When Os at the Hf position in monoclinic HfO2 (charge +3, spin 1/2, about C1 symmetry, nucleus: Hf with 7 O at 2.03 to 2.27 Å, 3.46 Å from the atom with the most spin) is calculated with DFT-HSE06 (remark: hardly checked against measurements for such a metal; the isotropic part lacks core polarization), the A_iso(¹⁷⁷Hf) is 15.9 MHz and the ¹⁷⁷Hf anisotropic hyperfine parameter b (A∥ = a + 2b) is 1.88 MHz.